Calculated properties

An O atom (bonded to C and Al, and to Si of the surface) of intact adsorbed AlMe2(OiPr) on amorphous SiO2 with 4.1 OH per nm² (coverage 0.69 per nm²) was studied in PBEsol ΔSCF on r2SCAN+rVV10 geometries (remark: its lab check passed, but had no case like this; one small patch, and a learned potential made the glass; the surface is metastable, as it has a lower form; at best metastable, as a reacted form is lower), where its core-level O 1s binding energy (from the vacuum level of the adsorbate-free surface, calibrated to one measured line) equals 538.73 eV and its core-level O 1s binding-energy shift (relative to the substrate's own line) equals 0.57 eV.

Within LAK on r2SCAN geometries, an O atom (bonded to 1 Ga and 3 Zn; 3.57 Å from the defect) at an O vacancy (charge +2; the missing O was bonded to 2 In and 2 Zn; nearest metals Zn at 2.3 Å, In at 2.5 Å, Zn at 3.1 Å, Ga at 3.3 Å and In at 3.3 Å) in InGaZnO4 (amorphous, low density, 5.24 g/cm³) (remark: such values missed their lab check; a learned potential made the glass) is found to have a quadrupole coupling C_Q of ¹⁷O of -3.22 MHz.

A surface O atom (bonded to Hf, and to Hf of the adsorbate; accepting an H bond from O; 0.1 Å above the adsorbate-free surface's top heavy atom) beside the adsorbed product of the step O-Hf(MeCp)2(OMe)* + H2O → O-Hf(MeCp)2(OH)* + MeOH (earlier: Hf(MeCp)2Me(OMe) binds at O-H and loses Me as CH4) on (-111)-oriented monoclinic HfO2 after surface hydroxylation (2.3 × 10¹⁴ terminal and 2.3 × 10¹⁴ bridging OH groups/cm²) (coverage 0.76 per nm²) was studied in r2SCAN+rVV10 (remark: the product may have lower forms), where its bond length O-Hf equals 2.02 Å, its bond length O-Hf (to the adsorbate) equals 1.94 Å and its hydrogen-bond length from H to its acceptor (accepted from O) equals 2.02 Å.

Within PBEsol ΔSCF on r2SCAN+rVV10 geometries, a surface Ru atom (bonded to 9 Ru, and to 2 C of the adsorbate; 1.1 Å below the adsorbate-free surface's top heavy atom; one of 2 alike) beside the adsorbed product of the step RuCp2 → Ru(C5H5)* + C5H5* on O-precovered Ru(0001) (0.25 ML, hcp sites, 2×2) (coverage 0.99 per nm²) (remark: its lab check passed, but had no case like this; the product may have lower forms) is found to have a core-level Ru 3d5/2 binding energy (from the Fermi level, calibrated to one measured line) of 279.82 eV and a core-level Ru 3d5/2 binding-energy shift (relative to the substrate's own line) of -0.17 eV.

Within transition-state theory on optB88-vdW//r2SCAN+rVV10, the reaction Hf(MeCp)2Me(OMe) → C14H19HfO* + H* (by C-H scission; Hf(MeCp)2Me(OMe) = methoxo(methyl)bis(methylcyclopentadienyl)hafnium) at a full inhibitor layer of pyridine (bound by pyridine → C5H4N* + ½ H2; 4.7 per nm²) on bare W(110) (1.48 nm² cell, gas at 10 Pa) (remark: not checked against measurements; the inhibitors move aside, over an unknown barrier; with estimated vibrations) is found to have a Arrhenius activation energy of the reaction from the adsorbed state (250 °C) of 2.44 eV, a log10 of the rate constant of the reaction from the adsorbed state in s⁻¹ (250 °C) of -12.8 and a log10 of the reaction probability per collision (250 °C) of -24.2.

the dissociative attachment process e + HfBr2 → Br + HfBr⁻ in the gas phase was studied in PBE0-D3(BJ)//ωB97X-D3(BJ) (remark: not checked against measurements), where its thermochemical threshold energy at 0 K equals 3.92 eV.

polar orthorhombic (Pca21) Hf0.5Zr0.5O2 with Eu on 6.25% of the cation sites and compensating vacancies on 1.56% of the O sites (stress-free, one quasi-random Hf15Zr15Eu2O63 cell) was studied in LDA, where its mean static permittivity (at fixed strain) equals 23.1, its static permittivity along the long axis a (at fixed strain) equals 20.1, its static permittivity along b (at fixed strain) equals 24.7 and its static permittivity along the polar axis c (at fixed strain) equals 24.5.

Within r2SCAN + harmonic transition-state theory, an O vacancy near the o-Hf0.5Zr0.5O2(100)/a-SiO2 interface (1.8 Å into the orthorhombic Hf0.5Zr0.5O2 from interface 2, total charge +1, reaction: H in the O vacancy → the vacancy + H on a nearby anion) (remark: one path at one site in one model; an end point may not be fully relaxed; only H's modes are counted; no tunnelling; not checked against measurements) is found to have a kinetic isotope effect on the reverse rate, hydrogen over deuterium (at 125 °C) of 4.7 and a kinetic isotope effect on the reverse rate, hydrogen over deuterium (at 400 °C) of 2.7.

Within harmonic transition-state theory on rev-vdW-DF2, the elementary step AlH2(N(CH3)2)* → AlH2* + N(CH3)2* over the Al/Ir-terminated IrAl(110) slab (remark: this method missed its lab check on barriers; a bond is so stretched that an adsorbate may be little more than its pieces) is found to have a log10 of the forward rate constant in s⁻¹ (200 °C) of 1.1, a log10 of the forward rate constant in s⁻¹ (300 °C) of 2.9, a log10 of the forward rate constant in s⁻¹ (400 °C) of 4.1 and a log10 of the backward rate constant in s⁻¹ (300 °C, per site at unit coverages) of 10.0.

Within r2SCAN, the Mo_i defect in ζ-niobium pentoxide (remark: the guest may have taken a host atom's site) is found to have a distance from the Mo atom to its nearest neighbour, O (charge +5) of 1.80 Å.

Within harmonic transition-state theory on rev-vdW-DF2, Zn(C2H5)2_ads + MoF5_ads → Zn(C2H5)2F_ads + MoF4_ads over Mo(110) (remark: this method missed its lab check on barriers; a bond is so stretched that an adsorbate may be little more than its pieces; no saddle, as the path falls straight to the products) is found to have a log10 of the backward rate constant in s⁻¹ (300 °C, per site at unit coverages) of 8.4.

interstitial F in amorphous In-Ga-Zn oxide (In:Ga:Zn = 3:1:1) (at a site where it rests at charge -1 as a fluoride ion, with F bonded to In at 2.11 Å, In at 2.30 Å, Fermi level at the conduction band minimum, against ½F2) was studied in HSE06 (relaxed in HSE06) (remark: a learned potential made the glass; not checked against measurements; one site in one model), where its formation energy (charge -1) equals -2.63 eV.

Within PBEsol, Si (silicon) [Fd-3m, No. 227] (under a constant hydrostatic pressure of 4 GPa) is found to have a lattice constant a of 5.365 Å.

Within r2SCAN on HSE06 geometries, the Vac_O-Vac_Si complex in hafnon (hafnium silicate) (charge -3, spin 1/2, about Cs symmetry, nucleus: O with 1 Si at 1.60 Å and 2 Hf at 2.11 to 2.25 Å, 5.74 Å from the atom with the most spin) is found to have a quadrupole coupling eQVzz/h of ¹⁷O of -2.59 MHz and a net spin on the atom (in its Voronoi cell) of 0.008 electrons.

Within PBEsol, the band of the scissor of NH2 bonded to Si (one mode per cell) at the reacting site after the step N-H* + SiMe3Cl → N-SiMe3* + HCl on β-Si3N4(0001) with NH2 and NH coverages of 6.0 and 6.0 nm⁻² (1.5 nm² cell) (remark: not checked against measurements; the product may have lower forms) is found to have an infrared intensity (per cell, field normal to the surface) of 18 km/mol.

Within ωB97X-D3(BJ), gaseous CHF2CH2 (name: 2,2-difluoroethyl radical) is found to have a lowest Hirshfeld spin population on one F atom of 0.01 and a highest Hirshfeld spin population on one F atom of 0.05.

the gas-phase dissociative electron attachment e⁻ + SnMe3(iPr) → SnMe3⁻ + iPr was studied in r2SCAN-D4//ωB97X-D3(BJ) (remark: not checked against measurements), where its thermochemical threshold energy at 0 K equals 0.80 eV.

An O atom (bonded to 1 In and 3 Zn; 3.87 Å from the defect) at interstitial H (charge -1; as a hydroxyl; nearest metals In at 2.6 Å, In at 2.6 Å, Zn at 2.7 Å, In at 2.7 Å and Zn at 2.7 Å) in In-Zn-O in the amorphous phase (In:Zn at. ratio 1:1) was studied in LAK on r2SCAN geometries (remark: such values missed their lab check; a learned potential made the glass; the structure isn't a minimum in HSE06; it may ionize in a larger cell; metals trap two of the electrons, and in HSE06 such forms are almost never as stable as charge +1; includes a lasting rearrangement of the glass), where its quadrupole coupling C_Q of ¹⁷O equals -1.99 MHz.

polar orthorhombic (Pca21) Hf0.5Zr0.5O2 with Y on 6.25% of the cation sites and compensating vacancies on 1.56% of the O sites ((001) film at -2% biaxial strain, one quasi-random Hf15Zr15Y2O63 cell, uniform polarization reversal through the tetragonal structure) was studied in r2SCAN+rVV10, where its volume per cation site (at the transition state) equals 32.92 Å³ and its calculated band gap (at the transition state) equals 4.15 eV.

gaseous C2H5 (name: ethyl radical) was studied in CCSD(T)//ωB97X-D3(BJ) (remark: not checked against measurements; more diffuse functions might bind the anion more; the ion is at best metastable), where its anion vertical detachment energy equals 0.16 eV.

Within ωB97M-V without VV10//ωB97X-D3(BJ), gaseous SiH2Ph (name: dihydrido(phenyl)silicon) is found to have a dipole moment of 1.02 D.

the gas-phase dissociative ionization e⁻ + InMe2(CH2Ph) → InMe2⁺ + CH2Ph + 2 e⁻ was studied in PBE0-D3(BJ)//ωB97X-D3(BJ) (remark: not checked against measurements), where its thermochemical threshold energy at 0 K equals 7.94 eV.

amorphous indium gallium zinc oxide (In:Ga:Zn = 2:1:1 in atomic ratio) with interstitial hydrogen (171-atom sample no. 6) was studied in r2SCAN (remark: a learned potential made the glass; not checked against measurements), where its mean energy over all O sites, relative to the most stable form found (charge +1) equals 0.75 eV and its standard deviation of the energy over all O sites (charge +1) equals 0.35 eV.

An O atom (bonded to 2 In and 1 Zn; 3.91 Å from the defect) at interstitial H (charge -1; as H on metal; nearest metals Zn at 1.7 Å, In at 2.0 Å, Ga at 2.9 Å, Zn at 2.9 Å and Zn at 3.2 Å) in amorphous In-Ga-Zn oxide (In:Ga:Zn = 3:1:2) was studied in r2SCAN (remark: such values missed their lab check; a learned potential made the glass; usually not the lowest form at this charge), where its quadrupole coupling C_Q of ¹⁷O equals -3.35 MHz and its field-gradient asymmetry η equals 0.82.